First-principles data

Compound  Symmetry  Case  Functional  Result
Ca3PtO4  I4/mmm  -  SOGGA11  lowest optical phonon at the zone centre (negative if imaginary) -168.2 cm⁻¹; mean electronic relative permittivity 5.091; long-wavelength refractive index (mean over directions) 2.256; birefringence (extraordinary less ordinary index) -0.160
ScLaSi2  Amm2  -  DFT-PBEsol  lowest optical phonon at the zone centre (negative if imaginary) 155.6 cm⁻¹; electron-phonon coupling constant λ 0.346; electrons' mean free path at 300 K 4.088 nm
L12 Pt3Ag  Pm-3m  +1.6% uniaxial strain along [001], other dimensions held  DFT-HSE06  lowest optical phonon at the zone centre (negative if imaginary) 118.7 cm⁻¹
barium strontium platinum germanide BaSrPt2Ge6  Amm2  -0.5% uniaxial strain along [001]  DFT-PBEsol  lowest optical phonon at the zone centre (negative if imaginary) 81.95 cm⁻¹